DFT results

PBEsol predicts that Fe2Pd (P-3m1) has a density of states within about 0.2 eV of the Fermi level of 1.160 states/eV per atom, a spin polarisation near the Fermi level of -78.89 % and a largest spin moment on one atom of 2.910 μB.